DFT results

| Compound | Symmetry | System | Theory | Remark | Result |
|---|---|---|---|---|---|
| freestanding (110)-oriented HfO2 thin film 8 cation layers thick, cut from the ferroelectric orthorhombic Pca2_1 phase | - | polar direction c, strained -3% along both in-plane directions, no surface passivation | r²SCAN+rVV10 | not checked against measurements; it may have no barrier to the lower form; only metastable; the k-mesh can miss a band edge | mean IE of the two faces 5.50 eV; average electron affinity (EA) of the top and bottom surfaces 1.54 eV; calculated band gap E_g (counting any surface states) 4.0 eV |
| gaseous Zn(C2H5)Br | - | - | PBE0-D3(BJ) | - | electric dipole moment 2.59 D; HOMO eigenvalue -7.86 eV; calculated ε_LUMO − ε_HOMO 7.09 eV; zero-point vibrational energy (ZPVE) 172.3 kJ mol⁻¹; entropy S°(T) at T = 298 K 341 J/(mol K) |
| cyclo[C(CH(CH3)2)CH2CH2C(CH3)CHCH] adsorbed on Ru(10-15) | - | - | RPBE//rev-vdW-DF2 | the same calculation in rev-vdW-DF2 missed its lab check on binding energies | harmonic Gibbs free energy of adsorption at 10 Pa and 200 °C 0.34 eV; harmonic Gibbs free energy of adsorption at 10 Pa and 300 °C 0.65 eV; harmonic Gibbs free energy of adsorption at 10 Pa and 400 °C 0.96 eV |
| a-InGaZnO4 obtained at a quenching rate of 270 K ps⁻¹ | - | O atom (bonded to 1 In and 2 Ga; 2.62 Å from the defect) at interstitial H (charge -1; as H on metal; nearest metals Ga at 1.6 Å, Zn at 2.5 Å, Zn at 2.8 Å, Ga at 3.1 Å and Ga at 3.2 Å) | HSE06 on r²SCAN geometries | such values missed their lab check; a learned potential made the glass; usually not the lowest form at this charge; the sign means little, as η is near 1 | ¹⁷O NMR quadrupolar coupling parameter C_Q 6.16 MHz |
| gas-phase abstraction Rh(acac)(cod) + OH → Rh(cyclo[CH2CH2CHCHCH2CHCHCH])(acac) + H2O | - | acac: acetylacetonate, cod: 1,5-cyclooctadiene | ωB97X-D3(BJ) | - | 298 K reaction entropy at 1 bar 23.0 J/(mol K); vibrational zero-point term in Δ_rH -3.3 kJ mol⁻¹ |
| OH-terminated amorphous Al2O3 (7.2 OH nm⁻²) | - | HfCl4 adsorbed on a full inhibitor layer of ethanol (bound by EtOH + OH* → C2H5O* + H2O; 5.4 per nm²), slab cell with a surface area of 1.11 nm² | transition-state theory on HSE06-D3(BJ)//r²SCAN+rVV10 | not checked against measurements; one patch of a glass that a learned potential made; the slab has a lower form; with estimated vibrations | Arrhenius desorption activation energy of the intact molecule at 250 °C 0.94 eV; log10 k_des (k_des in s⁻¹) for desorption of the intact molecule at 150 °C 5.8; log10 k_des (k_des in s⁻¹) for desorption of the intact molecule at 250 °C 8.0; log10 k_des (k_des in s⁻¹) for desorption of the intact molecule at 350 °C 9.4 |
| gas-phase reaction Ca(dmae)2 → Ca(dmae) + dmae | - | dmae: 2-dimethylaminoethoxo | r²SCAN-D4//PBE0-D3(BJ) | not checked against measurements | bond dissociation enthalpy, ΔH_298 413.8 kJ mol⁻¹ |
| Mo (molybdenum) | Im-3m, No. 229 | [1-11]-oriented step edge on the (110) face, no reconstruction, monolayer-high, from the (3 2 -1) vicinal surface with 6.4 Å wide terraces | PBEsol | such dipoles came out smaller than the few measured ones | step dipole moment per repeat unit (positive when it reduces the work function) 0.180 D |
| methylated a-SiO2 (SiOCH model) with 2.8 Si-CH3 and 1.4 OH per nm² | - | reaction O-H* + IiPr → O* and (IiPr·H)* (IiPr = 1,3-diisopropylimidazol-2-ylidene), supercell area 1.45 nm², p_gas = 10 Pa | transition-state theory on HSE06-D3(BJ)//r²SCAN+rVV10 | r2SCAN+rVV10 missed its lab check on sticking probabilities; no saddle was found; one patch of a glass that a learned potential made; the slab may have a lower form | log10 of the one-way (forward) rate per site in s⁻¹ at 250 °C, with no reverse reaction 4.3 |
| otherwise clean Si(001)-2×1, strained by −3.0% in its plane | - | reaction PH2* → PH* + H* (decomposition of an adsorbed fragment; the group's H moves to a surface Si atom that is two bonds from its site, and its P atom bonds to a surface Si atom that is two bonds from its site) at the two atoms of one dimer (Si-PH2 and Si-H), 2.22 nm² cell | r²SCAN+rVV10 | not checked against measurements; a bare dimer is flat rather than buckled in some state | reaction energy -0.41 eV; ΔE_r (product at best site found) -0.74 eV |
| (10-10)-cut slab of B4 (wurtzite, P63mc) GaN with 6 cationic layers and vacuum on both sides | - | 2×1 surface unit cell, area 33 Å², H2O adsorbed on both sides, 3 on each | r²SCAN+rVV10 | not checked against measurements | formation energy from bulk wurtzite (P63mc) and free H2O molecules at 0 K -151.1 meV per cation |
| Al7N8Sc | Cm, No. 8 | Ta-on-Al substitution (Ta_Al), ordered alloy, Wyckoff position 2a, coordinated by 4 N at an average distance of 1.91 Å | r2SCAN | - | Ta–N nearest-neighbour bond length for charge +1 2.00 Å; magnitude of the Ta displacement from its lattice site for defect charge +1 0.22 Å; Ta–N nearest-neighbour bond length for charge -2 1.95 Å; magnitude of the Ta displacement from its lattice site for defect charge -2 0.37 Å |
| attack of HF2⁻, accompanied by NH4⁺, that cleaves the W–O bond of WO2(OH)-OWO2OH (a molecular model of WO3) in water | - | via initial addition of the incoming ligand to the metal, 1 M etchant as a preformed complex, 3 added explicit waters | ωB97M-V/C-PCM//B3LYP-D4 | this method missed its lab check; the change with temperature is unreliable; the metal has fewer neighbors than in many solids, so may react far more easily than its film; the metal may hold too few waters; ωB97M-V's barriers on metals are below measured ones; forms with a further bridge, which can be much lower, were left out | log10 of the pseudo-first-order Eyring rate constant per bond in s⁻¹ at 80 °C and 1 mol/L preassociated etchant 3.4 |
| Ge4La3Li4 | Immm, No. 71 | r2SCAN-optimized geometry with lattice parameters a < b < c | r²SCAN + Boltzmann transport with a constant mean free path | this method missed its lab check; so anisotropic that a polycrystal's value can lie far from the mean | apparent carrier concentration from the magnitude of the mean Hall coefficient at 295 K 0.779 ×10²² cm⁻³; Hall-effect mobility at 295 K per nm of carrier mean free path 2.27 cm2/V·s |
| the gas-phase dissociation Ru(CO)(NH3) → Ru(NH3) + CO | - | - | B2GP-PLYP-D3(BJ)//ωB97X-D3(BJ) | not checked against measurements; a ground state's spin is unsure | bond dissociation energy D_0 3.06 eV |
| gaseous NiCpH | - | name: (cyclopentadienyl)hydridonickel | ωB97M-V//ωB97X-D3(BJ) | the singlet is spin-contaminated, so the true gap is probably about twice this | singlet–triplet splitting ΔE_ST (singlet minus triplet, no ZPE) 0.42 eV |